Calculated properties

Formula & Theory & Remark & Result \\
\hline
a-HfO$_{2}$–SiO$_{2}$–La$_{2}$O$_{3}$ (58.4 mol% HfO$_{2}$, 29.2 mol% SiO$_{2}$, 12.4 mol% La$_{2}$O$_{3}$) & r²SCAN+rVV10 & a learned potential made the glass & isochoric specific heat capacity from harmonic phonons at 100 K 0.141 kJ/(kg K); isochoric specific heat capacity from harmonic phonons at 150 K 0.206 kJ/(kg K); isochoric specific heat capacity from harmonic phonons at 200 K 0.258 kJ/(kg K); isochoric specific heat capacity from harmonic phonons at 250 K 0.297 kJ/(kg K); isochoric specific heat capacity from harmonic phonons at 300 K 0.326 kJ/(kg K); isochoric specific heat capacity from harmonic phonons at 400 K 0.366 kJ/(kg K) \\
a-In$_{2}$O$_{3}$–SiO$_{2}$ (69.5 mol% In$_{2}$O$_{3}$, 30.5 mol% SiO$_{2}$) & r²SCAN+rVV10 & a learned potential made the glass & isochoric specific heat capacity from harmonic phonons at 100 K 0.175 kJ/(kg K); isochoric specific heat capacity from harmonic phonons at 150 K 0.253 kJ/(kg K); isochoric specific heat capacity from harmonic phonons at 200 K 0.312 kJ/(kg K); isochoric specific heat capacity from harmonic phonons at 250 K 0.357 kJ/(kg K); isochoric specific heat capacity from harmonic phonons at 300 K 0.390 kJ/(kg K); isochoric specific heat capacity from harmonic phonons at 400 K 0.434 kJ/(kg K) \\
Zr$_{51}$Ti$_{16}$Si$_{28}$P$_{5}$ metallic glass (at.%) & r²SCAN & a learned potential made the glass & isochoric specific heat capacity from harmonic phonons at 500 K 0.379 kJ/(kg K); isochoric specific heat capacity from harmonic phonons at 600 K 0.383 kJ/(kg K) \\
a-Hf$_{0.64}$Lu$_{0.36}$O$_{0.73}$N$_{0.73}$ & r²SCAN+rVV10 & a learned potential made the glass & isochoric specific heat capacity from harmonic phonons at 500 K 0.278 kJ/(kg K); isochoric specific heat capacity from harmonic phonons at 600 K 0.286 kJ/(kg K) \\
a-In$_{12}$Ge$_{31}$Si$_{13}$Se$_{44}$ (at.%) & r²SCAN+rVV10 & a learned potential made the glass & isochoric specific heat capacity from harmonic phonons at 500 K 0.325 kJ/(kg K); isochoric specific heat capacity from harmonic phonons at 600 K 0.328 kJ/(kg K) \\
amorphous Si37Y34Hf29 oxide & r²SCAN+rVV10 & a learned potential made the glass & isochoric specific heat capacity from harmonic phonons at 100 K 0.170 kJ/(kg K); isochoric specific heat capacity from harmonic phonons at 150 K 0.254 kJ/(kg K); isochoric specific heat capacity from harmonic phonons at 200 K 0.319 kJ/(kg K); isochoric specific heat capacity from harmonic phonons at 250 K 0.370 kJ/(kg K); isochoric specific heat capacity from harmonic phonons at 300 K 0.409 kJ/(kg K); isochoric specific heat capacity from harmonic phonons at 400 K 0.463 kJ/(kg K) \\
amorphous Ge26Se74 & r²SCAN+rVV10 & a learned potential made the glass & isochoric specific heat capacity from harmonic phonons at 500 K 0.316 kJ/(kg K); isochoric specific heat capacity from harmonic phonons at 600 K 0.318 kJ/(kg K) \\
a-In$_{2}$O$_{3}$-SnO$_{2}$ (molar ratio 51.5:48.5) & r²SCAN+rVV10 & a learned potential made the glass & isochoric specific heat capacity from harmonic phonons at 100 K 0.162 kJ/(kg K); isochoric specific heat capacity from harmonic phonons at 150 K 0.236 kJ/(kg K); isochoric specific heat capacity from harmonic phonons at 200 K 0.292 kJ/(kg K); isochoric specific heat capacity from harmonic phonons at 250 K 0.334 kJ/(kg K); isochoric specific heat capacity from harmonic phonons at 300 K 0.364 kJ/(kg K); isochoric specific heat capacity from harmonic phonons at 400 K 0.401 kJ/(kg K) \\
a-Ge$_{17}$Si$_{33}$S$_{50}$ (at.%) & r²SCAN+rVV10 & a learned potential made the glass & isochoric specific heat capacity from harmonic phonons at 500 K 0.619 kJ/(kg K); isochoric specific heat capacity from harmonic phonons at 600 K 0.632 kJ/(kg K) \\
a-ZrO$_{2}$–HfO$_{2}$–La$_{2}$O$_{3}$ (46.1 mol% ZrO$_{2}$, 41.6 mol% HfO$_{2}$, 12.4 mol% La$_{2}$O$_{3}$) & r²SCAN+rVV10 & a learned potential made the glass & isochoric specific heat capacity from harmonic phonons at 500 K 0.396 kJ/(kg K); isochoric specific heat capacity from harmonic phonons at 600 K 0.408 kJ/(kg K) \\
a-SiO$_{2}$–Al$_{2}$O$_{3}$–GeO$_{2}$ (60.5 mol% SiO$_{2}$, 16.3 mol% Al$_{2}$O$_{3}$, 23.3 mol% GeO$_{2}$) & r²SCAN+rVV10 & a learned potential made the glass & isochoric specific heat capacity from harmonic phonons at 100 K 0.248 kJ/(kg K); isochoric specific heat capacity from harmonic phonons at 150 K 0.386 kJ/(kg K); isochoric specific heat capacity from harmonic phonons at 200 K 0.501 kJ/(kg K); isochoric specific heat capacity from harmonic phonons at 250 K 0.596 kJ/(kg K); isochoric specific heat capacity from harmonic phonons at 300 K 0.675 kJ/(kg K); isochoric specific heat capacity from harmonic phonons at 400 K 0.791 kJ/(kg K) \\
a-Hf$_{0.88}$Si$_{0.12}$O$_{0.8}$N$_{0.8}$ & r²SCAN+rVV10 & a learned potential made the glass & isochoric specific heat capacity from harmonic phonons at 500 K 0.308 kJ/(kg K); isochoric specific heat capacity from harmonic phonons at 600 K 0.320 kJ/(kg K) \\
a-In$_{2}$O$_{3}$–MgO–ZnO–Ga$_{2}$O$_{3}$ (21.9 mol% In$_{2}$O$_{3}$, 38.7 mol% MgO, 32.3 mol% ZnO, 7.1 mol% Ga$_{2}$O$_{3}$) & r²SCAN+rVV10 & a learned potential made the glass & isochoric specific heat capacity from harmonic phonons at 100 K 0.203 kJ/(kg K); isochoric specific heat capacity from harmonic phonons at 150 K 0.305 kJ/(kg K); isochoric specific heat capacity from harmonic phonons at 200 K 0.384 kJ/(kg K); isochoric specific heat capacity from harmonic phonons at 250 K 0.441 kJ/(kg K); isochoric specific heat capacity from harmonic phonons at 300 K 0.481 kJ/(kg K); isochoric specific heat capacity from harmonic phonons at 400 K 0.531 kJ/(kg K) \\
a-Ge$_{19}$Se$_{72}$S$_{9}$ (at.%) & r²SCAN+rVV10 & a learned potential made the glass & isochoric specific heat capacity from harmonic phonons at 100 K 0.225 kJ/(kg K); isochoric specific heat capacity from harmonic phonons at 150 K 0.272 kJ/(kg K); isochoric specific heat capacity from harmonic phonons at 200 K 0.296 kJ/(kg K); isochoric specific heat capacity from harmonic phonons at 250 K 0.310 kJ/(kg K); isochoric specific heat capacity from harmonic phonons at 300 K 0.318 kJ/(kg K); isochoric specific heat capacity from harmonic phonons at 400 K 0.327 kJ/(kg K) \\
amorphous Si66Ca21Y13 oxynitride with 29% N & r²SCAN+rVV10 & a learned potential made the glass & isochoric specific heat capacity from harmonic phonons at 100 K 0.237 kJ/(kg K); isochoric specific heat capacity from harmonic phonons at 150 K 0.373 kJ/(kg K); isochoric specific heat capacity from harmonic phonons at 200 K 0.485 kJ/(kg K); isochoric specific heat capacity from harmonic phonons at 250 K 0.576 kJ/(kg K); isochoric specific heat capacity from harmonic phonons at 300 K 0.650 kJ/(kg K); isochoric specific heat capacity from harmonic phonons at 400 K 0.758 kJ/(kg K) \\
a-Al$_{0.56}$Si$_{0.44}$O$_{0.79}$N$_{0.62}$ & r²SCAN+rVV10 & a learned potential made the glass & isochoric specific heat capacity from harmonic phonons at 100 K 0.200 kJ/(kg K); isochoric specific heat capacity from harmonic phonons at 150 K 0.364 kJ/(kg K); isochoric specific heat capacity from harmonic phonons at 200 K 0.512 kJ/(kg K); isochoric specific heat capacity from harmonic phonons at 250 K 0.639 kJ/(kg K); isochoric specific heat capacity from harmonic phonons at 300 K 0.742 kJ/(kg K); isochoric specific heat capacity from harmonic phonons at 400 K 0.892 kJ/(kg K) \\
a-B$_{2}$O$_{3}$–TiO$_{2}$–Al$_{2}$O$_{3}$ (40.8 mol% B$_{2}$O$_{3}$, 40 mol% TiO$_{2}$, 19.2 mol% Al$_{2}$O$_{3}$) & r²SCAN+rVV10 & a learned potential made the glass & isochoric specific heat capacity from harmonic phonons at 100 K 0.275 kJ/(kg K); isochoric specific heat capacity from harmonic phonons at 150 K 0.432 kJ/(kg K); isochoric specific heat capacity from harmonic phonons at 200 K 0.569 kJ/(kg K); isochoric specific heat capacity from harmonic phonons at 250 K 0.683 kJ/(kg K); isochoric specific heat capacity from harmonic phonons at 300 K 0.779 kJ/(kg K); isochoric specific heat capacity from harmonic phonons at 400 K 0.922 kJ/(kg K) \\
amorphous Hf70Zr20Al10 oxide & r²SCAN+rVV10 & a learned potential made the glass & isochoric specific heat capacity from harmonic phonons at 100 K 0.125 kJ/(kg K); isochoric specific heat capacity from harmonic phonons at 150 K 0.190 kJ/(kg K); isochoric specific heat capacity from harmonic phonons at 200 K 0.242 kJ/(kg K); isochoric specific heat capacity from harmonic phonons at 250 K 0.281 kJ/(kg K); isochoric specific heat capacity from harmonic phonons at 300 K 0.310 kJ/(kg K); isochoric specific heat capacity from harmonic phonons at 400 K 0.347 kJ/(kg K) \\
a-Al$_{0.91}$Zr$_{0.09}$O$_{0.76}$N$_{0.53}$ & r²SCAN+rVV10 & a learned potential made the glass & isochoric specific heat capacity from harmonic phonons at 100 K 0.193 kJ/(kg K); isochoric specific heat capacity from harmonic phonons at 150 K 0.350 kJ/(kg K); isochoric specific heat capacity from harmonic phonons at 200 K 0.491 kJ/(kg K); isochoric specific heat capacity from harmonic phonons at 250 K 0.608 kJ/(kg K); isochoric specific heat capacity from harmonic phonons at 300 K 0.701 kJ/(kg K); isochoric specific heat capacity from harmonic phonons at 400 K 0.830 kJ/(kg K) \\
a-Ag$_{10}$As$_{17}$S$_{73}$ (at.%) & r²SCAN+rVV10 & a learned potential made the glass & isochoric specific heat capacity from harmonic phonons at 100 K 0.302 kJ/(kg K); isochoric specific heat capacity from harmonic phonons at 150 K 0.381 kJ/(kg K); isochoric specific heat capacity from harmonic phonons at 200 K 0.429 kJ/(kg K); isochoric specific heat capacity from harmonic phonons at 250 K 0.459 kJ/(kg K); isochoric specific heat capacity from harmonic phonons at 300 K 0.478 kJ/(kg K); isochoric specific heat capacity from harmonic phonons at 400 K 0.499 kJ/(kg K) \\
a-As$_{5}$Te$_{50}$S$_{45}$ (at.%) & r²SCAN+rVV10 & a learned potential made the glass & isochoric specific heat capacity from harmonic phonons at 100 K 0.212 kJ/(kg K); isochoric specific heat capacity from harmonic phonons at 150 K 0.248 kJ/(kg K); isochoric specific heat capacity from harmonic phonons at 200 K 0.267 kJ/(kg K); isochoric specific heat capacity from harmonic phonons at 250 K 0.279 kJ/(kg K); isochoric specific heat capacity from harmonic phonons at 300 K 0.286 kJ/(kg K); isochoric specific heat capacity from harmonic phonons at 400 K 0.293 kJ/(kg K) \\
a-SiO$_{2}$–B$_{2}$O$_{3}$–GeO$_{2}$ (75.3 mol% SiO$_{2}$, 17.6 mol% B$_{2}$O$_{3}$, 7.1 mol% GeO$_{2}$) & r²SCAN+rVV10 & a learned potential made the glass; the cells have voids & isochoric specific heat capacity from harmonic phonons at 100 K 0.275 kJ/(kg K); isochoric specific heat capacity from harmonic phonons at 150 K 0.418 kJ/(kg K); isochoric specific heat capacity from harmonic phonons at 200 K 0.541 kJ/(kg K); isochoric specific heat capacity from harmonic phonons at 250 K 0.647 kJ/(kg K); isochoric specific heat capacity from harmonic phonons at 300 K 0.738 kJ/(kg K); isochoric specific heat capacity from harmonic phonons at 400 K 0.881 kJ/(kg K) \\
a-C$_{83}$H$_{17}$ (1.867 g/cc) & r²SCAN+rVV10 & a learned potential made the glass & isochoric specific heat capacity from harmonic phonons at 500 K 1.40 kJ/(kg K); isochoric specific heat capacity from harmonic phonons at 600 K 1.60 kJ/(kg K) \\
a-Ta$_{2}$O$_{5}$–SiO$_{2}$ (57.5 mol% Ta$_{2}$O$_{5}$, 42.5 mol% SiO$_{2}$) & r²SCAN+rVV10 & a learned potential made the glass & isochoric specific heat capacity from harmonic phonons at 500 K 0.402 kJ/(kg K); isochoric specific heat capacity from harmonic phonons at 600 K 0.420 kJ/(kg K) \\
a-Ta$_{2}$O$_{5}$–ZrO$_{2}$–Y$_{2}$O$_{3}$–Sc$_{2}$O$_{3}$ (28.1 mol% Ta$_{2}$O$_{5}$, 43.8 mol% ZrO$_{2}$, 15.6 mol% Y$_{2}$O$_{3}$, 12.5 mol% Sc$_{2}$O$_{3}$) & r²SCAN+rVV10 & a learned potential made the glass & isochoric specific heat capacity from harmonic phonons at 500 K 0.452 kJ/(kg K); isochoric specific heat capacity from harmonic phonons at 600 K 0.467 kJ/(kg K) \\
Nb$_{70}$Si$_{30}$ metallic glass & r²SCAN & a learned potential made the glass & isochoric specific heat capacity from harmonic phonons at 500 K 0.327 kJ/(kg K); isochoric specific heat capacity from harmonic phonons at 600 K 0.331 kJ/(kg K) \\
a-ZnO–In$_{2}$O$_{3}$–WO$_{3}$ (78.4 mol% ZnO, 13.6 mol% In$_{2}$O$_{3}$, 8 mol% WO$_{3}$) & r²SCAN+rVV10 & a learned potential made the glass & isochoric specific heat capacity from harmonic phonons at 100 K 0.205 kJ/(kg K); isochoric specific heat capacity from harmonic phonons at 150 K 0.287 kJ/(kg K); isochoric specific heat capacity from harmonic phonons at 200 K 0.349 kJ/(kg K); isochoric specific heat capacity from harmonic phonons at 250 K 0.393 kJ/(kg K); isochoric specific heat capacity from harmonic phonons at 300 K 0.425 kJ/(kg K); isochoric specific heat capacity from harmonic phonons at 400 K 0.464 kJ/(kg K) \\
a-Hf$_{0.74}$Y$_{0.15}$Si$_{0.11}$O$_{1.4}$N$_{0.35}$ & r²SCAN+rVV10 & a learned potential made the glass & isochoric specific heat capacity from harmonic phonons at 100 K 0.124 kJ/(kg K); isochoric specific heat capacity from harmonic phonons at 150 K 0.183 kJ/(kg K); isochoric specific heat capacity from harmonic phonons at 200 K 0.229 kJ/(kg K); isochoric specific heat capacity from harmonic phonons at 250 K 0.264 kJ/(kg K); isochoric specific heat capacity from harmonic phonons at 300 K 0.290 kJ/(kg K); isochoric specific heat capacity from harmonic phonons at 400 K 0.324 kJ/(kg K) \\
a-Ag$_{5}$Sb$_{45}$Se$_{50}$ (at.%) & r²SCAN+rVV10 & a learned potential made the glass & isochoric specific heat capacity from harmonic phonons at 100 K 0.196 kJ/(kg K); isochoric specific heat capacity from harmonic phonons at 150 K 0.222 kJ/(kg K); isochoric specific heat capacity from harmonic phonons at 200 K 0.234 kJ/(kg K); isochoric specific heat capacity from harmonic phonons at 250 K 0.239 kJ/(kg K); isochoric specific heat capacity from harmonic phonons at 300 K 0.242 kJ/(kg K); isochoric specific heat capacity from harmonic phonons at 400 K 0.246 kJ/(kg K) \\
a-Si$_{0.92}$Mg$_{0.08}$O$_{1.47}$N$_{0.3}$ & r²SCAN+rVV10 & a learned potential made the glass & isochoric specific heat capacity from harmonic phonons at 100 K 0.239 kJ/(kg K); isochoric specific heat capacity from harmonic phonons at 150 K 0.392 kJ/(kg K); isochoric specific heat capacity from harmonic phonons at 200 K 0.525 kJ/(kg K); isochoric specific heat capacity from harmonic phonons at 250 K 0.638 kJ/(kg K); isochoric specific heat capacity from harmonic phonons at 300 K 0.733 kJ/(kg K); isochoric specific heat capacity from harmonic phonons at 400 K 0.877 kJ/(kg K) \\
amorphous Ti88Y12 oxide & r²SCAN+rVV10 & a learned potential made the glass & isochoric specific heat capacity from harmonic phonons at 100 K 0.231 kJ/(kg K); isochoric specific heat capacity from harmonic phonons at 150 K 0.376 kJ/(kg K); isochoric specific heat capacity from harmonic phonons at 200 K 0.492 kJ/(kg K); isochoric specific heat capacity from harmonic phonons at 250 K 0.578 kJ/(kg K); isochoric specific heat capacity from harmonic phonons at 300 K 0.642 kJ/(kg K); isochoric specific heat capacity from harmonic phonons at 400 K 0.724 kJ/(kg K) \\
amorphous Zn80Hf20 oxide & r²SCAN+rVV10 & a learned potential made the glass & isochoric specific heat capacity from harmonic phonons at 500 K 0.468 kJ/(kg K); isochoric specific heat capacity from harmonic phonons at 600 K 0.480 kJ/(kg K) \\